{"formula": "NdP (neodymium phosphide)", "sg": "Fm3̄m", "xc": "GGA-PBEsol", "remark": "doubtful", "maximum local spin moment [Bohr magnetons]": 2.998, "experiment": "ordered moment 1.8 μB (cubic, for Nd, 4.2 K)"}
{"formula": "(112̄0) Sc₂HfIr₂ surface", "sg": "P3̄m1", "case": "4.5 Å slab", "xc": "GGA-PBEsol", "density of states N(E) averaged over approximately EF ± 0.2 eV [states/eV per atom]": 1.003}